Computed values

r2SCAN+rVV10 predicts that a parallel-plate capacitor of wurtzite-type Al0.67Sc0.33N(0001) with both Mo(110) plates grounded (8 cation planes thick, ordered alloy with zigzag chains of the rarer cation, bcc Mo strained to fit the film, single domain, with In in place of all the outermost cations at its top interface, polarized away from the top interface, planes counted from the interface that the polarization points away from) (remark: not checked against measurements; an interface reacted) has an average Bader charge of the cations in cation plane 1 of 0.59 e, an average Bader charge of the cations in cation plane 2 of 2.22 e, an average Bader charge of the cations in cation plane 3 of 2.23 e, an average Bader charge of the cations in cation plane 4 of 2.23 e, an average Bader charge of the cations in cation plane 5 of 2.23 e and an average Bader charge of the cations in cation plane 6 of 2.23 e.
ωB97X-D3(BJ) predicts that the Ta(NH2)3I2 + NH3 → Ta(NH2)4I + HI protolysis transition state in the gas phase (singlet PES) has an imaginary-mode wavenumber (magnitude) of 154 1/cm and a Hirshfeld group charge Q of the atoms originating from the first reactant of 0.01 e.
HSE06-D3(BJ)//r2SCAN+rVV10 gives the reaction NH2* + MeOH → OMe* + NH3 (surface group's replacement) on amorphous Si2N2O with 1.7 NH2, 3.4 OH and 3.4 NH per nm² (simulation box cross-sectional area: 1.18 nm2) (remark: not checked against measurements; a more strongly bound state lies off this path; its edge-sharing tetrahedra may be unusually reactive; one patch of a glass that a learned potential made; the gas binds more strongly elsewhere, from where a barrier would be higher) an intrinsic activation energy (adsorbed state to transition state) of 1.21 eV.
r2SCAN-D4//ωB97X-D3(BJ) predicts that the protolysis reaction HfI4(g) + CH3C(O)OH(g) → Hf(CH3C(O)O)I3(g) + HI(g) (remark: the same calculation in ωB97M-V missed its lab check on transition metals' reaction enthalpies) has a 298 K reaction enthalpy of -28.2 kJ/mol.
transition-state theory on rev-vdW-DF2//r2SCAN+rVV10 predicts that the reaction Si2H5* → SiH2* + SiH3* (decomposition of an adsorbed fragment; the group's SiH3 moves to a surface Ge atom that is three or more bonds from its site, and its Si atom bonds to a surface Ge atom that is two bonds from its site) at the two atoms of one dimer (Ge-Si2H5 and Ge-H) on otherwise adsorbate-free Ge(001)-(2×1) (slab model with a 2.56 nm² lateral cell) (remark: r2SCAN+rVV10 missed its lab check on barriers; a higher saddle may lie on the way; a lower path may exist; a state with two lone dangling bonds may have a lower, spin-polarized form; other bonds change too; the reference surface relaxed to a lower form) has a log10 of the rate constant in s⁻¹ at 300 °C of -4.6, a log10 of the rate constant in s⁻¹ at 400 °C of -2.1 and a log10 of the rate constant in s⁻¹ at 500 °C of -0.2.
RPBE predicts that a single Al adatom on Hf(0001) (remark: the same calculation in r2SCAN+rVV10 missed its lab check on metal adatoms; the slab's magnetism may be an artefact) has an adsorption energy relative to the free atom (negative = bound) of -3.194 eV.
PBEsol on HSE06 geometries gives the complex formed by Ba replacing Hf and Nb replacing Hf in monoclinic HfO2 (charge -2, spin 1/2, about C1 symmetry, nucleus: O with 1 Hf at 1.99 Å, 1 Nb at 1.99 Å and 1 Ba at 2.55 Å, 1.99 Å from the atom with the most spin) an isotropic part of the ¹⁷O hyperfine tensor of 4.94 MHz, an electron–nuclear dipolar coupling constant T for ¹⁷O (A∥ = A_iso + 2T) of -4.86 MHz and a N↑ − N↓ in the atom's Voronoi cell of 0.046 electrons.
HSE06 on r2SCAN geometries predicts that an In atom (bonded to 5 O; 2.83 Å from the defect) at interstitial H (charge -1; as H on metal; nearest metals Zn at 1.6 Å, In at 1.9 Å, In at 2.8 Å, Ga at 3.1 Å and In at 3.4 Å) in amorphous phase of In-Ga-Zn-O with 3:2:1 cation stoichiometry (remark: such values missed their lab check, which had only other elements; a learned potential made the glass; usually not the lowest form at this charge; includes a lasting rearrangement of the glass) has a ¹¹⁵In nuclear quadrupole coupling constant (C_Q) of 265 MHz.